DFT results

## Ag2NiCoF7 [Imma, no. 74]
r2SCAN+U results
electrons per atom (filled shells, Ag 4d): 9.9
band centre from the valence band top (filled shells, Ag 4d): -1.04 eV
electrons per atom (filled shells, Ni 3d): 8.1
band centre from the valence band top (filled shells, Ni 3d): -2.49 eV
electrons per atom (filled shells, Co 3d): 6.7
band centre from the valence band top (filled shells, Co 3d): -5.69 eV

## CaCoO(AsO4) [P2_12_12_1, no. 19]
r2SCAN+U results
electrons per atom (filled shells, O 2p): 5.1
band centre from the valence band top (filled shells, O 2p): -2.93 eV

## SrYMnS4 [P-1]
r2SCAN results
electrons per atom (filled shells, Y 4d): 1.8
electrons per atom (filled shells, Mn 3d): 5.4
band centre from the valence band top (filled shells, Mn 3d): -2.80 eV
electrons per atom (filled shells, S 3p): 4.9
band centre from the valence band top (filled shells, S 3p): -2.27 eV

## Hf2FeCoIr2In2 [P-4m2, no. 115]
r2SCAN results
electrons per atom (filled shells, Hf 5d): 3.1
band centre from the Fermi level (filled shells, Hf 5d): -2.81 eV
electrons per atom (filled shells, Fe 3d): 6.8
band centre from the Fermi level (filled shells, Fe 3d): -2.27 eV
electrons per atom (filled shells, Co 3d): 7.8
band centre from the Fermi level (filled shells, Co 3d): -2.10 eV